Q: What does r²SCAN + T-matrix give for Cr on Si's site in 3C-SiC (F-43m) (neutral, 2 unpaired electrons) (remark: not checked against measurements; leaves out scattering by the defect's spin or reorientation)?
A: The lowest resonant phonon-scattering frequency (sharp or broad, from the scattering phase shifts) is 7.1 THz.

Task: estimate the r²SCAN + T-matrix result for B on O's site in MgO (Fm-3m) (neutral, 3 unpaired electrons) (remark: not checked against measurements; leaves out scattering by the defect's spin or reorientation).
Answer: lowest resonant phonon-scattering frequency (sharp or broad, from the scattering phase shifts) 9.9 THz